First-principles data

compound	space group	case	method	remark	result
monoclinic IrP₂	P2₁/c	(010) surface plane, 11.6-Å-thick slab	DFT (r2SCAN)	-	mean distance to the nearest neighbour 2.239 Å; distance between the film's outermost nuclei 10.23 Å; shortest distance between two atoms 2.191 Å
rhombohedral NiSnBi	R3̄m	(112̄0) surface plane, 4.2-Å-thick slab	DFT (r2SCAN)	doubtful	work function 4.39 eV
cubic CaSiO3 perovskite	Pm-3m	Pd substituting for Ca, 1 in 8	DFT-PBEsol	-	net spin moment of the cell 1.998 μB; largest spin moment on one atom 1.242 μB
monoclinic CoTeBr	Cm	neutral tellurium vacancy, 36-atom host supercell	rVV10	doubtful: it relaxed to a cell whose proportions differ from the given one's by over 8%	calculated widest gap near the Fermi level 0.267 eV; calculated gap between filled and empty levels 0.049 eV
tetragonal Cs₂IrCl₄Br₂	I4/mmm	(100) surface plane, 3.7-Å-thick slab	N12	-	calculated band gap 0.00 eV
monoclinic Li₂CaBr₄	C2/m	(110) surface plane, 8.1-Å-thick slab	LAK	doubtful: it includes the strain energy of another functional's geometry	surface energy 0.30 J/m2
tetragonal Ba₂Ag₆As₅	I4/mmm	(101) surface plane, 8.9-Å-thick slab	DFT-PBEsol	-	surface energy 0.66 J/m2
orthorhombic CuSn₂	Pnma	(100) surface plane, 10.7-Å-thick slab	hybrid DFT (HSE06)	-	density of states within about 0.2 eV of the Fermi level 0.342 states/eV per atom